Calculated properties

rev-vdW-DF2 gives SiH3SiH2 adsorbed on Ru/Si-terminated CsCl-type RuSi(110) precovered with 8.2 Si per nm² (0.97 nm² cell) (remark: this method missed its lab check on clean surfaces; the surface itself rearranges; an adsorbed state may be short-lived; a bond is so stretched that an adsorbate may be little more than its pieces; the clean surface was searched harder than the layer) a weakening of adsorption relative to the clean surface (positive if weaker) of 1.54 eV.

r²SCAN+rVV10//rev-vdW-DF2 gives HCO on (CH3)3CN-precovered Mo(110) (2.9 (CH3)3CN/nm²) (1.75 nm² cell) (remark: the same calculation in rev-vdW-DF2 missed its lab check on clean surfaces; the clean surface's cell may differ in width) a weakening of adsorption relative to the clean surface (positive if weaker) of 0.43 eV.

optB88-vdW//rev-vdW-DF2 predicts that Co(iPr-amd)2 adsorbed on Co/Si-terminated CoSi(100) precovered with 0.6 iPr-amd per nm² (1.56 nm² cell, iPr-amd: N,N'-diisopropylacetamidinate) (remark: the same calculation in rev-vdW-DF2 missed its lab check on clean surfaces; an adsorbed state may be short-lived; close to its periodic image, so may depend on the cell's size) has a weakening of adsorption relative to the clean surface (positive if weaker) of 1.21 eV.

r²SCAN+rVV10//rev-vdW-DF2 predicts that HCO(ads) on Rh(211) with an initial acetylacetonate coverage of 1.7 per nm² (1.78 nm² cell, acac: acetylacetonate) (remark: the same calculation in rev-vdW-DF2 missed its lab check on clean surfaces; the slab's lower magnetic state isn't used; the clean surface's cell may differ in width) has a weakening of adsorption relative to the clean surface (positive if weaker) of 0.13 eV.

rev-vdW-DF2 gives CH3 adsorbed on Si-terminated tetragonal MoSi2(112) precovered with 3.6 (Cp) per nm² (1.65 nm² cell) (remark: this method missed its lab check on clean surfaces; the search may have missed a lower arrangement of the layer; the clean surface's cell may differ in width) a weakening of adsorption relative to the clean surface (positive if weaker) of 0.54 eV.

rev-vdW-DF2 gives NH2 adsorbed on Ir(211) precovered with 1.6 (EtCp) per nm² (1.82 nm² cell) (remark: this method missed its lab check on clean surfaces; the clean surface's cell may differ in width) a weakening of adsorption relative to the clean surface (positive if weaker) of 0.19 eV.

rev-vdW-DF2 gives CoCl on the Al-precovered (14.3 atoms nm⁻²), Al/Co-terminated CoAl(110) surface (0.91 nm² cell) (remark: this method missed its lab check on clean surfaces; the surface itself rearranges; an adsorbed state may be short-lived; the program warned about an electronic state) a weakening of adsorption relative to the clean surface (positive if weaker) of -0.64 eV.

rev-vdW-DF2 predicts that SiH4 adsorbed on Si-terminated TaSi2(10-12) precovered with 7.9 Br per nm² (1.53 nm² cell) (remark: this method missed its lab check on clean surfaces; the surface itself rearranges; it may split as it lands; an adsorbed state may be short-lived; the layer has a lower arrangement that the search missed; may include a further rebuilding of the surface; the clean surface was searched harder than the layer; it binds differently on the clean surface) has a weakening of adsorption relative to the clean surface (positive if weaker) of 0.61 eV.

RPBE//rev-vdW-DF2 gives Al(CH3)2 adsorbed on Al-terminated θ-CuAl2(001) precovered with 3.8 (Cp) per nm² (1.83 nm² cell) (remark: the same calculation in rev-vdW-DF2 missed its lab check on clean surfaces; the surface itself rearranges; an adsorbed state may be short-lived; the search may have missed a lower arrangement of the layer; the clean surface's cell may differ in width) a weakening of adsorption relative to the clean surface (positive if weaker) of 1.09 eV.

optB88-vdW//rev-vdW-DF2 gives HCO adsorbed on Ru(0001) precovered with p-cymene at 0.6 molecules per nm² (1.59 nm² cell, cymene: p-cymene) (remark: the same calculation in rev-vdW-DF2 missed its lab check on clean surfaces; an adsorbed state may be short-lived; the clean surface's cell may differ in width) a weakening of adsorption relative to the clean surface (positive if weaker) of -0.01 eV.

optB88-vdW//rev-vdW-DF2 gives Al(CH3)2Cl adsorbed on Al/Ni-terminated NiAl(110) precovered with 2.4 dmap per nm² (1.64 nm² cell, dmap: 1-dimethylamino-2-propoxide) (remark: the same calculation in rev-vdW-DF2 missed its lab check on clean surfaces; the layer has a lower arrangement that the search missed; the clean surface's cell may differ in width) a weakening of adsorption relative to the clean surface (positive if weaker) of 0.42 eV.

optB88-vdW//rev-vdW-DF2 predicts that SiHI2 adsorbed on Ni/Si-terminated NiSi(111) precovered with 1.3 iPr-amd per nm² (1.54 nm² cell, iPr-amd: N,N'-diisopropylacetamidinate) (remark: the same calculation in rev-vdW-DF2 missed its lab check on clean surfaces; an adsorbed state may be short-lived; the clean surface's cell may differ in width) has a weakening of adsorption relative to the clean surface (positive if weaker) of 0.14 eV.

optB88-vdW//rev-vdW-DF2 gives MoBr4 adsorbed on Si-terminated Mo3Si(110) precovered with 3.7 N(CH3)2 per nm² (1.35 nm² cell) (remark: the same calculation in rev-vdW-DF2 missed its lab check on clean surfaces; the layer rearranges into a higher form than its reference, and a lower one may exist; it may split as it lands; the search may have missed a lower arrangement of the layer) a weakening of adsorption relative to the clean surface (positive if weaker) of 1.38 eV.

rev-vdW-DF2 gives SiH2Cl2 adsorbed on Si-terminated CoSi2(111) precovered with 1.3 iPr-amd per nm² (1.49 nm² cell, iPr-amd: N,N'-diisopropylacetamidinate) (remark: this method missed its lab check on clean surfaces; the clean surface's cell may differ in width) a weakening of adsorption relative to the clean surface (positive if weaker) of -0.01 eV.

r²SCAN+rVV10//rev-vdW-DF2 predicts that WCl6 on the Si-terminated tetragonal WSi2(112) surface at an initial Cl coverage of 6.4 atoms/nm² (1.24 nm² cell) (remark: the same calculation in rev-vdW-DF2 missed its lab check on clean surfaces; the surface itself rearranges; it may split as it lands; a ligand has nearly left the adsorbed molecule; an adsorbed state may be short-lived; the layer has a lower arrangement that the search missed; may include a further rebuilding of the surface) has a weakening of adsorption relative to the clean surface (positive if weaker) of 2.00 eV.

optB88-vdW//rev-vdW-DF2 predicts that SiHCl3 adsorbed on Ni-terminated δ-Ni2Si(100) (axes b < a < c) precovered with 5.7 CO per nm² (1.05 nm² cell) (remark: the same calculation in rev-vdW-DF2 missed its lab check on clean surfaces; the layer rearranges into a higher form than its reference, and a lower one may exist; it may split as it lands; an adsorbed state may be short-lived) has a weakening of adsorption relative to the clean surface (positive if weaker) of 0.82 eV.